First-principles data

Crystal & Symmetry & Case & Functional & Remark & Calculated electronic band gap [eV] \\
\hline
rhombohedral Ba$_2$Pt & R$\bar{3}$m, No. 166 & - & HSE06 & - & 0.00 \\
triclinic C$_{26}$H$_{34}$N$_4$ & P$\bar{1}$, No. 2 & at a pressure of 1 GPa & r²SCAN+D3(BJ) & doubtful: the cell isn't fully relaxed & 1.70 \\
trigonal MgCd$_4$Zn$_3$Se$_8$ & P3m1, No. 156 & - & CAM-B3LYP & - & 4.28 \\
Au2Ag3 & R-3m & - & SCAN & - & 0.00 \\